Computed values

[Pollmann-Büttner model on r²SCAN, with the ions' screening, across the indirect gap] NaMgN (space group Pbcm): indirect-gap exciton binding energy corrected for screening by lattice polarization = 0.0088 eV